Calculated properties

When the reaction Ru(C6H6)(tmm)* → Ru(CH2C(CH)CH2)(C6H6)* + H* on Ru(0001) precovered with 3.1 tmm per nm² (1.59 nm² cell, tmm: trimethylenemethane) is calculated with rev-vdW-DF2, the C–H distance in the transition state, breaking bond is 1.68 angstrom, the absolute value of the transition-state imaginary frequency, frozen slab is 843 1/cm, the net charge on the adsorbate at the saddle point (Bader partitioning) is -0.21 e and the ZPE difference between transition state and initial state is -0.20 eV. We ran rev-vdW-DF2 on the reaction MoCp2Cl2* → Mo(cyclo[CCHCHCHCH])CpCl2* + H* on Mo(110) precovered with 11.4 H per nm² (lateral cell area: 1.75 nm²) and found that its C–H distance in the transition state, breaking bond is 1.41 angstrom, its absolute value of the transition-state imaginary frequency, frozen slab is 912 1/cm, its net charge on the adsorbate at the saddle point (Bader partitioning) is -1.09 e and its ZPE difference between transition state and initial state is -0.23 eV.